## hexagonal close-packed Al, biaxial ε∥ = +0.5%, (0001) plane
PET-OMat-S (machine-learned potential) results
strain energy: 0.361 meV per atom
half-trace of the in-plane stress tensor (compression negative): 0.712 GPa

## Rb2CaH4 [I4/mmm], -3% biaxial strain in the (110) plane, other dimensions held
WC results
effective mass of electrons: 0.70 m₀

## Al4TeSe2S [P3m1], +1.5% shear deformation between [1-100] and [11-20]
PET-MAD-S 1.6+D3(BJ) (machine-learned potential) results
strain energy: 0.509 meV per atom
shear stress τ: 0.468 GPa

## SnPbSi2Ge4 [Fmm2], -3% biaxial strain in the (001) plane
PET-MAD-S 1.6 (machine-learned potential) results
cell volume per atom: 25 Å3/atom